La2Zn3 (space group P-3m1), on the lattice of Sr2Zn3; hybrid DFT (HSE06); electronic density of states near the Fermi level (within about 0.2 eV): 0.754 states/eV per atom
NbTi$_2$CN$_2$ (space group Amm2, orthorhombic); SevenNet-0 (machine-learned potential) (remark: without LO-TO splitting); top zone-centre optical mode: 542 1/cm